DFT results

| compound | system | method | d_C-H [Å] | minimum bond distance r_min(C–C) [Å] | largest bond length d(C–C) [Å] | d_C-Hf [Å] | height above the topmost non-hydrogen atom of the adsorbate-free surface [Å] |
|---|---|---|---|---|---|---|---|
| clean InP(110) slab | C atom (bonded to H, 2 C and Hf; one of 5 alike) of intact adsorbed HfCp(NMe2)3, surface coverage 0.68 nm⁻² | r²SCAN+rVV10 | 1.08 | 1.41 | 1.42 | 2.51 | 4.6 |